We ran r²SCAN+rVV10 on a freestanding (001)-oriented HfO₂ thin film 6 cation layers thick, cut from the ferroelectric orthorhombic Pca2_1 phase (polar axis c, 1×2 cell, with 2 × (OH⁻ added on the positive face and H⁺ added on the negative face), doped with 1 Nb for Hf and 1 N for O per 52 Å² cell, dopants in the middle layers) (remark: not checked against measurements) and found that its solution energy (taking up monoclinic NbON and giving off monoclinic HfO2) is 0.563 eV per Nb.